Within r2SCAN, AlGaY4Zn2 [R-3m] is found to have an average interband dielectric loss factor ε″ over the 800–2500 nm band of 20.
Na3Np2VN6 [C2/m] was studied in r2SCAN, where its depth of the other spin channel's band edge below the valence band maximum equals 1.03 eV and its conduction band edge splitting ΔE_c between spin channels equals 0.59 eV.
Within r2SCAN, PtSc2Si2 [Immm] is found to have a free-carrier plasma frequency of 4.14 eV, a root-mean-square Fermi velocity of 4.30 ×10⁵ m/s, a ρ·λ of 13.0 ×10⁻¹⁶ Ω m², a lowest plasma frequency ω_p of 2.63 eV, a maximum plasma frequency of 5.09 eV and a product of resistivity and electron mean free path along the most favourable axis of 8.85 ×10⁻¹⁶ Ω m².
Within HSE06, AuFePSr [P4/nmm] is found to have a calculated band gap of 0.00 eV.
Within r2SCAN, Pd15SbZn4 [P4/mmm] is found to have a DOS(E_F) (with SOC) of 0.86 per eV per atom.
Within r²SCAN+U, AsCoO6Sb [P-31c] is found to have a total magnetic moment per atom of 0.00 Bohr magnetons per atom.
KTe2Tm [R-3m] was studied in HSE06 (remark: 4f levels left out), where its calculated band gap equals 1.98 eV.
AtMnO2Sb [P21/m] was studied in r²SCAN+rVV10, where its average Bader volume of Mn equals 12.7 Å³, its average Bader volume of Sb equals 19.9 Å³, its average Bader volume of O equals 14.2 Å³ and its average Bader volume of At equals 47.3 Å³.
Within r2SCAN, Y2O2(CO3) [Ama2] is found to have a C–O nearest-neighbor distance of 1.27 angstrom and an Y–O nearest-neighbor distance of 2.28 angstrom.
Y6Mg23Au [Fm-3m] was studied in r2SCAN, where its Im ε_inter at ħω = 0.5 eV equals 109, its Im ε_inter at ħω = 0.75 eV equals 67, its Im ε_inter at ħω = 1 eV equals 54, its Im ε_inter at ħω = 1.25 eV equals 38, its Im ε_inter at ħω = 1.5 eV equals 22 and its Im ε_inter at ħω = 2 eV equals 19.
MgS [Pm-3n] was studied in r²SCAN+rVV10 shifted to the HSE06 gap, where its refractive index n (λ → ∞) equals 1.81, its electronic part of the relative permittivity (ε_el) equals 3.28, its n(589 nm) equals 1.86, its reciprocal dispersive power equals 26, its photon energy at which the direct absorption coefficient reaches 1 μm⁻¹ equals 4.17 eV and its calculated excess of the optical onset over the energy gap equals 0.09 eV. Measurements on MgS (Fm-3m) find a refractive index of 2.271 (at 589 nm, 298 K). Measurements on MgS (rock salt, Fm-3m) find an electronic permittivity of 5.1.
Within r2SCAN, Na2NbSe3 [P-1] is found to have an average net Bader charge per Na atom of 0.85 e, an average net Bader charge per Nb atom of 1.65 e and an average net Bader charge per Se atom of -1.12 e.